Simulation summary

CuAu-I ordered InGaAs2 (space group P-4m2, tetragonal), Ru_Ga, ordered phase of the alloy, minimum-energy defect configuration at each q | DD-r²SCAN (remark: not checked against measurements) | relaxation volume (charge +1, Fermi level at the valence band top) -2.9 Å³ | relaxation volume (charge +1, Fermi level at the conduction band bottom) 13.0 Å³ | slope of the formation energy with tensile biaxial strain in the (001) plane (charge +1, Fermi level at the valence band top) -17 meV/% | slope of the formation energy with tensile strain under uniaxial stress along [100] of the tetragonal cell (charge +1, Fermi level at the valence band top) -8 meV/%
WSi2 (space group I4/mmm, tetragonal), off-center N on the W site | DFT (r2SCAN) | relaxation volume (225-site supercell) 0.5 Å³ | distance from the defect atom to the nearest Si atom 1.72 Å | displacement of the N defect atom from the center of its site 1.23 Å | Bader charge of the N defect atom -2.44 e
AlN, V_Al-V_N complex, lowest-energy configuration for each charge state | DD-r²SCAN (remark: not checked against measurements) | relaxation volume (charge -1, Fermi level at the valence band top) 4.3 Å³ | relaxation volume (charge -1, Fermi level at the conduction band bottom) -2.7 Å³ | slope of the formation energy with tensile biaxial strain in the (001) plane (charge -1, Fermi level at the valence band top) -235 meV/% | slope of the formation energy with tensile strain under uniaxial stress along [100] (charge -1, Fermi level at the valence band top, minimum over orientations) -85 meV/% | slope of the formation energy with tensile strain under uniaxial stress along [100] (charge -1, Fermi level at the valence band top, maximum over orientations) -81 meV/%
cubic In2O3, C_O-V_O complex, at the global minimum of its migration energy profile | DFT (r2SCAN) (remark: depends on the cell's size; a rival form or path lies close; not checked against measurements) | relaxation volume (charge 0) 8.6 Å³
CaSi2 (space group R-3m), interstitial Si, Si-Si dumbbell on Si's site, oriented about ⟨010⟩ | DFT (r2SCAN) | relaxation volume (96-site supercell) 15.8 Å³ | Bader charge of the interstitial Si atom -0.59 e
Al3Sc (space group Pm-3m, cubic), Ar_i, most stable site, Ar takes a site of Al and pushes that atom out, Ar next to 9 Al and 4 Sc, host Al displaced off the lattice sites | DFT (r2SCAN) (remark: rough, from a coarse k-mesh) | relaxation volume 43.1 Å³
InGaZnO4 (space group P2/m, monoclinic), W_In-Zn_Ga complex, ordered cation sublattice, most stable configuration taken separately for each charge state | DFT (r2SCAN) (remark: not checked against measurements) | relaxation volume (charge 0) 0.3 Å³
Pt (space group Fm-3m), Pt vacancy at the intrinsic stacking fault on (111) | DFT (r2SCAN) | relaxation volume (far from the fault) -6.8 Å³